Computed values

Q: What does HSE06 give for an In-on-Mg substitution (In_Mg) in MgZnSi2P4 (I-4) (1 of 5 replaced)?
A: The calculated widest gap near the Fermi level is 1.972 eV and the calculated gap between filled and empty levels is 0.000 eV.

Task: estimate the r2SCAN+D3(BJ) result for a neutral Y-on-In antisite (site 1 of 3) in Y3In3Ga2N8 (Pm) (32-atom cell, from the pure elements).
Answer: formation energy -3.11 eV

Task: estimate the SevenNet-0 (machine-learned potential) result for Re substituting for Cu in Ba2CuO3 (Immm) (1 in 5).
Answer: substitution energy -0.80 eV

Q: What does HSEsol give for the (100) surface of TiNb2 (I4/mmm) (11.4 Å film) (remark: doubtful: it includes the strain energy of another functional's geometry)?
A: The surface energy is 2.17 J/m².

Task: estimate the LDA result for Ba6CaMg (I4/mmm).
Answer: density of states within about 0.2 eV of the Fermi level 1.225 states/eV per atom

Q: What does r2SCAN give for a neutral Au monovacancy (V_Au) (site 1 of 3) in Mg4Au5Al (P4/mmm) (supercell of 40 atoms)?
A: The mean outward shift of the defect site's first shell of neighbours is -0.056 Å and the largest shift of a host atom is 0.079 Å.

Q: What does PBEsol give for a Zn-on-Cu substitution (Zn_Cu) (site 2 of 2) in Cu2I3 (Cc) (1 of 12 replaced)?
A: The density of states within about 0.4 eV of the Fermi level is 0.715 states/eV per atom.

Task: estimate the PET-MAD-S 1.6 (machine-learned potential) result for a sheet of SnTe (tin monotelluride) (Pnma) (1L nanosheet) (remark: doubtful: it includes the strain energy of another functional's geometry).
Answer: formation energy -0.19 eV per atom